Simulation summary

orthorhombic Y2GaTe (Cmcm), temperature: 300 by Boltzmann equation in PET-OMat, on a structure that the potential relaxed and DFT didn't => mean width of the phonons, as a share of their frequency, at 300 K by the Boltzmann equation in a learned potential 0.79 %, share of the lattice thermal conductivity that is tunnelling between modes at 300 K by the Boltzmann equation in a learned potential 2.32 %, share of the heat-carrying phonons' scattering that is by four-phonon collisions at 300 K by the Boltzmann equation in a learned potential 13.4 %, free path beyond which half of the heat is carried at 300 K by the Boltzmann equation in a learned potential 21.1 nm